Calculated properties

rock-salt NbN(100) covered by TiN(100)
functional: r²SCAN+rVV10
work per unit area to separate the interface into two free surfaces: 3.48 J/m2
shortest interatomic distance across the interface: 2.12 angstrom
junction contact potential: -0.285 eV